First-principles data

Crystal; System; Theory; Remark; AR_↑ [fΩ m²]; Spin-down areal resistance [fΩ m²]
CsCl-type RuAl(110) / 12.7 N atoms nm⁻² / CsCl-type RuAl(110); bottom-to-top order, close-packed directions parallel; PBEsol + Landauer transport; "the same calculation in r2SCAN missed its lab check on sharp joins of pure metals; an idealized interface; its magnetic state is unsure; a lower structure may exist"; 5.74; 5.74